First-principles data

Q: What does r2SCAN+U shifted to the HSE06 gap give for BaV2F7 (space group P2_1/c)?
A: The n at 589 nm along the indicatrix axis 4° from the crystallographic c axis is 0.93, the refractive index along the b axis at 589 nm is 1.24 and the n(589 nm) nearly ⊥ bc is 1.41.

Task: estimate the r2SCAN result for LaTc3O12 (space group R3c).
Answer: average electron effective mass 9.00 m0

Task: estimate the r2SCAN result for In2NpSbO8 (space group Cmmm).
Answer: electron DOS effective mass 2.3 m0, effective density of states in the conduction band at 300 K 9e+19 per cm³, gap to the next-higher conduction band in the same spin channel 0.17 eV, hole mass 27 m0, hole DOS mass mdh 19 m0 and effective density of states in the valence band at 300 K 2.1e+21 per cm³

Q: What does r2SCAN+rVV10 give for K3MgCl5 (space group I4/mcm)?
A: The ab-plane hole mass is 4.4 m0 and the c-axis hole mass mh,c is 4.0 m0.

Task: estimate the r2SCAN shifted to the HSE06 gap result for CuHg2TeO6 (space group C2/m).
Answer: refractive index at 589 nm for light polarized at 4° to a 2.27, refractive index along the b axis at 589 nm 2.60 and refractive index at 589 nm for light polarized nearly perpendicular to the ab plane 2.62

Q: What does r2SCAN give for Pu3CSb (space group Pm-3m)?
A: The Js is 1.63 T and the spin polarisation P(EF) is 92 %.

Q: What does r2SCAN+U give for Ca2NpVO6 (space group P2_1/c)?
A: The net magnetization is 0.40 μ_B/atom.

Task: estimate the r2SCAN+rVV10 result for In7Te10 (space group R32).
Answer: mean atoms-in-molecules (AIM) basin volume for In 24.0 Å³ and mean atoms-in-molecules (AIM) basin volume for Te 44.7 Å³